Calculated properties

compound & symmetry & case & method & remark & result \\
\hline
tristrontium tungstate (Sr$_{3}$WO$_{6}$) & P2$_{1}$/c & (001)-oriented surface & r2SCAN & - & specific surface energy 0.97 J m⁻² \\
Sc$_{2}$VC$_{2}$(10-13) surface & P-3m1 & - & r2SCAN & - & electron work function 3.24 eV \\
Ge$_{3}$Te$_{2}$Cl$_{6}$ & P-3 & - & r2SCAN+rVV10 & - & formation energy from the elements -0.74 eV per atom \\
Mg$_{15}$Ti$_{2}$O$_{14}$NF$_{4}$ & Pm & - & r2SCAN & - & V/N 9.8 Å^3/atom \\
CsHgF$_{4}$ & C2/c & - & HSE06 & - & calculated bandgap 1.93 eV \\
Sn$_{3}$WO$_{6}$ & C2/m & - & HSE06 & - & net spin moment 0.00 Bohr magnetons per atom \\
Ti$_{2}$Ta$_{2}$O$_{9}$ & Pmmn & - & r2SCAN & - & modulus of elasticity in shear 41 GPa; E-modulus 112 GPa \\
La$_{2}$GaSbO$_{7}$ & Imma & - & r2SCAN & - & net spin moment 0.00 Bohr magnetons per atom \\
AlCr(BO3)2 & R-3 & temperature: 300 & HSE06 & without scattering by spins & lattice thermal conductivity along the most conductive direction at 300 K from the Boltzmann transport equation with HSE06 41.87 W/m-K; mean phonon thermal conductivity κ$_{ph}$ at 300 K for isotopically pure material (Boltzmann transport, HSE06) 40.58 W/m-K; κ$_{L}$ along a at 300 K (HSE06, BTE) 41.87 W/m-K; lattice contribution to the thermal conductivity along b at 300 K (Boltzmann transport, HSE06 hybrid functional) 41.87 W/m-K; HSE06 κ$_{ph}$(300 K) along the crystallographic c axis from the Peierls–Boltzmann equation 35.87 W/m-K \\
SnMoO2S2 & P3m1 & (01-13) surface & r2SCAN+rVV10 & may be polar & specific surface energy 1.24 J m⁻² \\
WRe$_{3}$O & P-3m1 & - & r2SCAN & - & net spin moment 0.00 Bohr magnetons per atom \\
Mn$_{2}$TiO$_{6}$ & Pnnm & - & HSE06, on the structure from r2SCAN+U, of the electrons alone, at long wavelengths & - & birefringence magnitude 0.244; refractive index (RI) 2.748 \\